Relaxed structures from a DFT study of Nb on Si's site at the Frank partial of interstitial type in Si (Fd-3m)

They can include metastable forms and reference structures, such as a clean host or a free molecule. Learned potentials proposed many of the starting structures, and made any amorphous part.

The defect in the dipole's cell (NbSi623, net moment 1 μB), relaxed in r2SCAN:
624
Lattice="20.0514 -20.3168 -0.0005 20.2121 20.3168 -0.0013 0 0 15.3992" pbc="T T T"
Si 25.352 -12.399 0.016
Si 25.368 -10.057 0.048
Si 18.649 -9.76 0.019
Si 14.116 -9.163 0.008
Si 20.898 -9.009 0.035
Si 14.137 -6.771 0.043
Si 27.81 2.938 0.043
Si 25.553 6.806 0.031
Si 18.797 9.018 0.032
Si 25.574 9.195 -0.002
Si 21.044 9.773 0.012
Si 14.337 12.391 0.018
Si 27.652 -9.535 0.088
Si 27.654 -7.157 0.095
Si 20.927 -6.658 0.069
Si 29.933 -6.647 0.075
Si 23.207 -5.966 0.084
Si 16.372 -5.899 0.063
Si 29.95 -4.287 0.101
Si 23.255 -3.588 0.117
Si 16.388 -3.519 0.111
Si 25.542 -2.873 0.133
Si 11.802 -2.812 0.118
Si 18.667 -2.738 0.116
Si 21.033 2.752 0.11
Si 23.308 3.539 0.098
Si 16.451 3.6 0.128
Si 23.323 5.92 0.053
Si 16.494 5.976 0.089
Si 9.776 6.556 0.123
Si 18.772 6.668 0.068
Si 12.042 7.132 0.107
Si 12.04 9.511 0.087
Si 14.323 10.047 0.051
Si 18.713 -0.365 0.177
Si 25.427 -0.445 0.184
Si 20.987 0.38 0.17
Si 14.165 2.89 0.158
Si 9.755 4.161 0.171
Si 14.177 0.47 0.271
Si 27.569 0.506 0.33
Si 11.915 -0.296 0.423
Si 8.296 -1.337 1.476
Si 6.008 -1.135 1.604
Si 31.317 1.325 1.622
Si 33.688 -1.146 1.724
Si 5.948 1.126 1.661
Si 33.609 1.112 1.691
Si 3.837 1.956 1.749
Si 22.079 18.351 1.743
Si 19.739 -19.148 1.768
Si 6.385 -4.763 1.844
Si 8.504 -3.632 1.842
Si 35.816 -1.948 1.78
Si 37.804 1.978 1.758
Si 22.128 16.009 1.84
Si 19.931 19.158 1.768
Si 24.113 -16.062 1.875
Si 17.555 -15.996 1.853
Si 19.75 -15.202 1.866
Si 26.439 -13.254 1.94
Si 13.068 -13.213 1.879
Si 19.753 -12.87 1.903
Si 15.256 -12.235 1.897
Si 21.989 -12.14 1.92
Si 15.272 -9.876 1.929
Si 10.809 -9.568 1.897
Si 17.502 -9.018 1.947
Si 10.857 -7.19 1.89
Si 33.331 -4.747 1.908
Si 35.621 -4.254 1.877
Nb 29.248 -0.581 1.909
Si 31.142 3.652 1.854
Si 6.358 4.738 1.898
Si 33.283 4.772 1.852
Si 28.834 7.226 1.895
Si 22.193 9.035 1.94
Si 28.885 9.604 1.894
Si 24.419 9.898 1.922
Si 17.705 12.151 1.918
Si 24.428 12.254 1.887
Si 19.937 12.884 1.897
Si 13.252 13.243 1.946
Si 26.612 13.229 1.868
Si 19.934 15.215 1.86
Si 28.739 -10.447 2.018
Si 22.016 -9.803 1.956
Si 24.294 -9.174 1.974
Si 31.003 -7.518 2.021
Si 24.327 -6.806 2.001
Si 17.524 -6.656 1.984
Si 26.611 -6.181 2.018
Si 12.98 -6.029 1.971
Si 19.788 -5.879 1.998
Si 26.695 -3.759 2.034
Si 12.971 -3.593 2.033
Si 19.826 -3.515 2.035
Si 29.036 -3.209 2.011
Si 22.116 -2.781 2.047
Si 15.233 -2.737 2.043
Si 24.468 2.755 2.027
Si 19.884 3.529 2.034
Si 26.716 3.643 2.022
Si 19.915 5.893 1.996
Si 26.709 6.073 1.962
Si 13.107 6.2 2.037
Si 22.176 6.673 1.977
Si 15.387 6.821 2.012
Si 8.692 7.491 2.033
Si 15.41 9.184 1.979
Si 17.684 9.815 1.955
Si 10.958 10.425 2.017
Si 22.136 -0.404 2.103
Si 17.576 0.421 2.111
Si 24.406 0.356 2.144
Si 17.597 2.797 2.055
Si 10.79 3.154 2.131
Si 13.07 3.794 2.074
Si 15.309 -0.342 2.169
Si 10.875 0.716 2.424
Si 8.822 -0.067 3.339
Si 5.029 -1.924 3.551
Si 32.479 -1.587 3.643
Si 7.147 1.596 3.581
Si 34.646 1.936 3.596
Si 20.75 -18.342 3.697
Si 2.873 -1.157 3.658
Si 36.833 -1.144 3.693
Si 30.845 0.189 3.662
Si 2.837 1.156 3.674
Si 36.802 1.17 3.672
Si 18.92 18.353 3.697
Si 20.826 -16 3.785
Si 23.043 -15.262 3.802
Si 16.455 -15.229 3.78
Si 16.428 -12.905 3.817
Si 23.076 -12.948 3.842
Si 18.642 -12.096 3.831
Si 11.957 -10.225 3.823
Si 9.708 -6.536 3.806
Si 5.18 -4.213 3.76
Si 9.728 -4.147 3.79
Si 32.246 -3.889 3.833
Si 7.44 3.881 3.82
Si 29.957 4.193 3.81
Si 34.495 4.229 3.768
Si 29.986 6.579 3.813
Si 32.123 7.728 3.808
Si 27.738 10.258 3.82
Si 21.049 12.113 3.825
Si 27.784 12.621 3.798
Si 23.261 12.925 3.809
Si 16.614 12.953 3.841
Si 23.224 15.246 3.77
Si 16.643 15.267 3.803
Si 18.857 16.01 3.781
Si 25.356 -12.392 3.865
Si 25.374 -10.048 3.898
Si 18.654 -9.754 3.867
Si 27.657 -9.519 3.936
Si 14.119 -9.161 3.857
Si 20.904 -9.003 3.883
Si 27.659 -7.136 3.944
Si 14.138 -6.769 3.892
Si 20.939 -6.65 3.916
Si 23.221 -5.957 3.929
Si 16.375 -5.897 3.912
Si 27.913 2.853 3.941
Si 23.319 3.535 3.948
Si 23.327 5.916 3.905
Si 16.495 5.976 3.94
Si 18.773 6.668 3.918
Si 25.557 6.802 3.887
Si 18.797 9.019 3.883
Si 25.576 9.192 3.85
Si 12.038 9.513 3.941
Si 21.045 9.772 3.863
Si 14.322 10.048 3.902
Si 14.337 12.39 3.87
Si 29.927 -6.579 3.964
Si 29.94 -4.189 3.981
Si 23.29 -3.577 3.955
Si 16.391 -3.518 3.96
Si 25.589 -2.861 3.965
Si 11.802 -2.812 3.968
Si 18.671 -2.737 3.964
Si 18.721 -0.366 4.027
Si 25.684 -0.439 4.025
Si 28.049 0.334 4.047
Si 20.999 0.379 4.02
Si 21.041 2.751 3.961
Si 14.165 2.89 4.008
Si 16.452 3.6 3.978
Si 9.754 4.161 4.021
Si 9.774 6.557 3.973
Si 12.04 7.133 3.959
Si 14.177 0.47 4.121
Si 11.914 -0.296 4.273
Si 8.293 -1.337 5.326
Si 6.005 -1.134 5.454
Si 5.944 1.127 5.512
Si 33.761 1.147 5.541
Si 31.506 1.444 5.521
Si 19.737 -19.145 5.619
Si 35.835 -1.953 5.615
Si 33.724 -1.116 5.555
Si 3.834 1.956 5.601
Si 37.801 1.981 5.612
Si 22.079 18.353 5.593
Si 19.931 19.16 5.617
Si 24.112 -16.061 5.724
Si 17.552 -15.993 5.702
Si 19.749 -15.202 5.714
Si 13.089 -13.187 5.732
Si 15.271 -12.22 5.748
Si 10.81 -9.569 5.747
Si 10.858 -7.191 5.74
Si 6.385 -4.763 5.694
Si 35.628 -4.254 5.728
Si 8.503 -3.632 5.692
Si 31.194 3.726 5.724
Si 6.357 4.74 5.748
Si 33.321 4.809 5.712
Si 28.836 7.224 5.748
Si 28.886 9.602 5.745
Si 24.429 12.253 5.737
Si 19.937 12.885 5.746
Si 26.613 13.229 5.719
Si 19.934 15.215 5.709
Si 22.126 16.012 5.688
Si 26.439 -13.252 5.79
Si 19.753 -12.87 5.752
Si 21.988 -12.141 5.769
Si 15.279 -9.865 5.779
Si 22.015 -9.805 5.805
Si 24.29 -9.176 5.824
Si 17.508 -9.011 5.796
Si 17.53 -6.65 5.832
Si 12.981 -6.03 5.82
Si 19.795 -5.875 5.844
Si 33.335 -4.738 5.757
Si 19.916 5.892 5.845
Si 26.719 6.057 5.811
Si 22.177 6.672 5.826
Si 22.194 9.034 5.79
Si 15.409 9.184 5.828
Si 17.683 9.817 5.804
Si 24.42 9.897 5.772
Si 17.704 12.152 5.768
Si 13.252 13.252 5.793
Si 28.739 -10.441 5.866
Si 31.003 -7.507 5.875
Si 24.32 -6.81 5.853
Si 26.601 -6.189 5.872
Si 26.651 -3.777 5.896
Si 12.971 -3.594 5.882
Si 19.837 -3.511 5.879
Si 28.928 -3.129 5.937
Si 22.133 -2.781 5.883
Si 15.234 -2.738 5.891
Si 22.19 -0.405 5.925
Si 24.486 0.348 5.939
Si 24.489 2.749 5.87
Si 17.599 2.796 5.903
Si 19.887 3.529 5.881
Si 26.739 3.621 5.861
Si 13.068 3.794 5.923
Si 13.107 6.2 5.886
Si 15.386 6.822 5.861
Si 8.692 7.496 5.882
Si 10.957 10.433 5.869
Si 15.31 -0.343 6.017
Si 17.578 0.42 5.958
Si 10.788 3.153 5.98
Si 28.852 -0.67 6.208
Si 10.872 0.716 6.273
Si 8.82 -0.066 7.188
Si 30.859 0.078 7.275
Si 5.027 -1.923 7.402
Si 7.144 1.596 7.431
Si 32.537 -1.584 7.48
Si 2.87 -1.156 7.509
Si 36.832 -1.145 7.542
Si 2.831 1.157 7.527
Si 36.831 1.169 7.547
Si 34.689 1.948 7.486
Si 18.92 18.353 7.547
Si 20.743 -18.342 7.553
Si 20.823 -16 7.636
Si 16.467 -15.222 7.636
Si 5.179 -4.211 7.609
Si 9.727 -4.147 7.639
Si 34.512 4.239 7.631
Si 27.784 12.62 7.648
Si 23.223 15.249 7.618
Si 18.859 16.011 7.632
Si 23.041 -15.262 7.652
Si 16.433 -12.901 7.67
Si 23.076 -12.948 7.692
Si 25.355 -12.391 7.715
Si 18.645 -12.095 7.682
Si 11.957 -10.226 7.674
Si 25.374 -10.047 7.747
Si 18.653 -9.754 7.718
Si 14.119 -9.161 7.707
Si 20.902 -9.005 7.733
Si 14.139 -6.769 7.742
Si 9.708 -6.537 7.655
Si 32.251 -3.875 7.677
Si 7.44 3.881 7.669
Si 29.957 4.19 7.667
Si 29.982 6.576 7.669
Si 25.562 6.795 7.732
Si 32.123 7.727 7.659
Si 18.797 9.019 7.73
Si 25.578 9.188 7.699
Si 21.043 9.774 7.709
Si 27.739 10.256 7.671
Si 21.049 12.114 7.674
Si 14.336 12.394 7.717
Si 23.259 12.929 7.655
Si 16.614 12.955 7.691
Si 16.645 15.269 7.656
Si 27.658 -9.519 7.787
Si 27.657 -7.135 7.796
Si 20.931 -6.654 7.767
Si 29.921 -6.556 7.806
Si 23.211 -5.965 7.781
Si 16.376 -5.897 7.761
Si 29.938 -4.155 7.838
Si 23.261 -3.588 7.813
Si 16.393 -3.517 7.807
Si 25.549 -2.88 7.832
Si 11.801 -2.813 7.817
Si 18.676 -2.737 7.808
Si 21.023 0.376 7.848
Si 21.046 2.749 7.805
Si 27.897 2.835 7.803
Si 23.324 3.529 7.789
Si 16.45 3.6 7.824
Si 23.331 5.912 7.751
Si 16.494 5.975 7.787
Si 9.774 6.558 7.822
Si 18.771 6.668 7.765
Si 12.04 7.134 7.808
Si 12.038 9.515 7.789
Si 14.321 10.05 7.751
Si 25.547 -0.456 7.934
Si 18.736 -0.366 7.865
Si 14.164 2.888 7.854
Si 9.754 4.162 7.87
Si 14.174 0.468 7.967
Si 11.913 -0.298 8.121
Si 27.805 0.311 8.09
Si 8.293 -1.336 9.175
Si 6.004 -1.134 9.304
Si 31.373 1.347 9.263
Si 33.733 -1.115 9.408
Si 5.943 1.127 9.363
Si 33.662 1.146 9.361
Si 22.077 18.352 9.445
Si 19.742 -19.147 9.484
Si 6.384 -4.761 9.543
Si 8.503 -3.631 9.541
Si 35.84 -1.949 9.471
Si 3.832 1.956 9.453
Si 37.809 1.979 9.486
Si 22.129 16.011 9.539
Si 19.928 19.159 9.47
Si 24.111 -16.061 9.574
Si 17.556 -15.994 9.557
Si 19.751 -15.203 9.567
Si 26.439 -13.252 9.639
Si 13.08 -13.205 9.581
Si 19.752 -12.871 9.604
Si 15.263 -12.229 9.598
Si 21.987 -12.144 9.62
Si 15.274 -9.872 9.63
Si 10.81 -9.57 9.598
Si 17.503 -9.017 9.646
Si 10.858 -7.191 9.59
Si 33.33 -4.738 9.602
Si 35.624 -4.25 9.577
Si 31.184 3.655 9.562
Si 6.356 4.739 9.597
Si 33.303 4.785 9.562
Si 28.835 7.223 9.601
Si 22.191 9.036 9.635
Si 28.885 9.601 9.597
Si 24.415 9.905 9.613
Si 17.706 12.15 9.617
Si 24.426 12.259 9.582
Si 19.938 12.884 9.596
Si 26.612 13.231 9.567
Si 13.252 13.252 9.641
Si 19.937 15.215 9.559
Si 28.739 -10.443 9.716
Si 22.011 -9.808 9.656
Si 24.287 -9.182 9.675
Si 31 -7.499 9.717
Si 24.311 -6.818 9.704
Si 17.524 -6.655 9.683
Si 26.592 -6.201 9.725
Si 12.981 -6.031 9.67
Si 19.787 -5.88 9.696
Si 12.972 -3.594 9.731
Si 19.822 -3.517 9.732
Si 22.11 -2.786 9.741
Si 15.234 -2.738 9.739
Si 17.595 2.795 9.748
Si 24.469 2.753 9.728
Si 19.881 3.529 9.723
Si 26.727 3.614 9.717
Si 19.913 5.893 9.69
Si 26.715 6.055 9.663
Si 13.108 6.195 9.732
Si 22.173 6.674 9.668
Si 15.387 6.82 9.709
Si 8.692 7.494 9.732
Si 15.411 9.182 9.675
Si 17.685 9.815 9.653
Si 10.955 10.437 9.713
Si 26.629 -3.792 9.753
Si 28.909 -3.155 9.808
Si 22.137 -0.409 9.794
Si 17.576 0.419 9.794
Si 24.406 0.356 9.832
Si 10.789 3.153 9.829
Si 13.07 3.791 9.771
Si 15.309 -0.343 9.86
Si 28.819 -0.715 10.12
Si 10.875 0.715 10.122
Si 8.823 -0.067 11.037
Si 30.838 0.062 11.122
Si 5.026 -1.924 11.252
Si 32.524 -1.595 11.321
Si 7.148 1.596 11.279
Si 34.607 1.927 11.323
Si 20.749 -18.344 11.412
Si 2.87 -1.157 11.361
Si 36.83 -1.145 11.398
Si 2.836 1.155 11.382
Si 36.773 1.168 11.391
Si 18.918 18.354 11.402
Si 20.825 -16.001 11.488
Si 23.042 -15.264 11.503
Si 16.456 -15.232 11.486
Si 23.075 -12.95 11.542
Si 16.425 -12.909 11.52
Si 18.638 -12.101 11.532
Si 11.956 -10.23 11.524
Si 9.708 -6.535 11.504
Si 5.18 -4.212 11.46
Si 9.728 -4.146 11.488
Si 32.247 -3.886 11.526
Si 7.44 3.88 11.518
Si 29.959 4.166 11.505
Si 34.498 4.224 11.481
Si 29.988 6.56 11.514
Si 32.121 7.722 11.508
Si 25.57 9.204 11.539
Si 27.736 10.262 11.518
Si 21.049 12.113 11.524
Si 27.783 12.625 11.497
Si 23.26 12.926 11.507
Si 16.617 12.953 11.539
Si 23.224 15.247 11.47
Si 16.647 15.267 11.5
Si 18.86 16.011 11.48
Si 25.355 -12.395 11.565
Si 25.371 -10.052 11.598
Si 18.648 -9.76 11.568
Si 27.656 -9.526 11.637
Si 14.117 -9.164 11.557
Si 20.897 -9.011 11.584
Si 27.654 -7.144 11.647
Si 14.137 -6.772 11.592
Si 20.924 -6.66 11.618
Si 23.203 -5.972 11.633
Si 16.372 -5.9 11.612
Si 23.297 3.543 11.634
Si 23.318 5.923 11.597
Si 16.495 5.975 11.637
Si 18.773 6.667 11.615
Si 25.544 6.82 11.565
Si 18.797 9.018 11.581
Si 12.042 9.504 11.627
Si 21.044 9.772 11.56
Si 14.324 10.045 11.597
Si 14.341 12.388 11.562
Si 29.919 -6.571 11.656
Si 29.933 -4.172 11.7
Si 23.246 -3.596 11.666
Si 16.386 -3.52 11.658
Si 25.532 -2.889 11.688
Si 11.803 -2.812 11.666
Si 18.665 -2.74 11.661
Si 18.701 -0.367 11.715
Si 20.968 0.38 11.698
Si 21.025 2.753 11.652
Si 27.885 2.835 11.66
Si 14.166 2.889 11.705
Si 16.452 3.599 11.674
Si 9.754 4.16 11.72
Si 9.775 6.556 11.671
Si 12.042 7.127 11.652
Si 25.514 -0.465 11.795
Si 14.18 0.469 11.816
Si 11.917 -0.297 11.97
Si 27.775 0.3 11.978
Si 8.295 -1.337 13.025
Si 31.311 1.314 13.15
Si 6.007 -1.135 13.153
Si 5.952 1.126 13.212
Si 33.612 1.133 13.232
Si 19.72 -19.148 13.328
Si 35.827 -1.951 13.323
Si 33.711 -1.128 13.258
Si 3.842 1.955 13.302
Si 37.778 1.974 13.325
Si 22.075 18.352 13.297
Si 19.926 19.158 13.324
Si 24.113 -16.062 13.424
Si 17.55 -15.999 13.406
Si 19.746 -15.207 13.416
Si 13.073 -13.213 13.431
Si 15.257 -12.235 13.448
Si 10.809 -9.568 13.445
Si 10.857 -7.189 13.439
Si 6.385 -4.762 13.393
Si 33.342 -4.754 13.443
Si 35.629 -4.256 13.422
Si 8.504 -3.631 13.391
Si 31.169 3.636 13.417
Si 6.358 4.737 13.447
Si 33.293 4.774 13.413
Si 28.833 7.227 13.438
Si 28.885 9.604 13.441
Si 24.428 12.255 13.435
Si 19.938 12.884 13.447
Si 26.612 13.23 13.417
Si 19.934 15.215 13.409
Si 22.127 16.01 13.39
Si 26.438 -13.255 13.489
Si 19.748 -12.875 13.453
Si 21.983 -12.147 13.47
Si 15.271 -9.876 13.48
Si 22.007 -9.812 13.506
Si 24.282 -9.188 13.525
Si 17.501 -9.02 13.497
Si 31.012 -7.542 13.545
Si 17.521 -6.658 13.533
Si 12.98 -6.03 13.52
Si 19.783 -5.883 13.547
Si 26.676 3.681 13.518
Si 19.913 5.893 13.544
Si 26.695 6.097 13.489
Si 22.173 6.674 13.524
Si 22.191 9.036 13.489
Si 15.41 9.183 13.526
Si 17.684 9.815 13.504
Si 24.417 9.899 13.468
Si 17.705 12.151 13.468
Si 13.257 13.238 13.485
Si 28.739 -10.45 13.565
Si 24.305 -6.825 13.555
Si 26.585 -6.215 13.576
Si 26.616 -3.808 13.603
Si 12.971 -3.594 13.582
Si 19.816 -3.52 13.583
Si 22.102 -2.788 13.594
Si 15.233 -2.738 13.592
Si 22.087 -0.41 13.628
Si 24.328 0.365 13.649
Si 17.594 2.796 13.603
Si 24.439 2.765 13.563
Si 19.881 3.53 13.58
Si 13.07 3.793 13.622
Si 13.108 6.199 13.584
Si 15.388 6.82 13.56
Si 8.691 7.489 13.581
Si 10.961 10.409 13.552
Si 28.894 -3.192 13.665
Si 15.307 -0.343 13.716
Si 17.573 0.42 13.657
Si 10.79 3.153 13.679
Si 28.749 -0.756 14.04
Si 10.877 0.715 13.972
Si 8.825 -0.068 14.887
Si 30.807 -0.026 15.023
Si 5.03 -1.924 15.101
Si 7.152 1.595 15.131
Si 20.75 -18.344 15.247
Si 32.526 -1.641 15.183
Si 2.874 -1.158 15.209
Si 2.837 1.155 15.224
Si 36.763 1.166 15.243
Si 34.591 1.92 15.18
Si 20.824 -16.002 15.336
Si 16.454 -15.235 15.335
Si 5.18 -4.213 15.309
Si 9.728 -4.146 15.339
Si 36.817 -1.147 15.251
Si 29.933 4.184 15.341
Si 34.496 4.219 15.328
Si 27.784 12.621 15.347
Si 23.224 15.246 15.319
Si 18.857 16.011 15.331
Si 18.908 18.354 15.253
Si 23.041 -15.265 15.352
Si 23.073 -12.952 15.391
Si 16.423 -12.911 15.369
Si 18.638 -12.101 15.382
Si 11.954 -10.227 15.372
Si 9.708 -6.536 15.354
Si 32.25 -3.932 15.365
Si 7.442 3.881 15.369
Si 29.978 6.574 15.359
Si 32.116 7.725 15.355
Si 27.738 10.258 15.367
Si 21.049 12.113 15.375
Si 23.26 12.925 15.358
Si 16.614 12.953 15.391
Si 16.644 15.268 15.354
